First-principles data

[PBEsol] cubic intermetallic TiW₂Co [Fm3̄m], (1 0 0) surface: work function = 4.27 eV
[r2SCAN] LaMn2N2 [P-3m1], (10-10) surface: work function = 2.70 eV
[PBEsol] monoclinic titanium vanadium arsenide (TiVAs₂) [P2₁/m], (1 0 1̄) surface: work function = 4.55 eV
[r2SCAN] CuZn [P213], (201) surface: work function = 4.64 eV
[r2SCAN] rhombohedral tantalum rhenium carbide (TaRe₂C₂) [R3̄m], (101̄4) surface: work function = 4.19 eV
[r2SCAN] cubic Cs₂SbBr₆ [Fm3̄m], (1 1 0) surface: work function = 5.67 eV
[r2SCAN] orthorhombic manganese cobalt germanide (Mn₉CoGe₄) [I222], (1 1 0) surface: work function = 4.44 eV
[r2SCAN] Cd4TlBiAs4 [P2/m], (101) surface: work function = 4.09 eV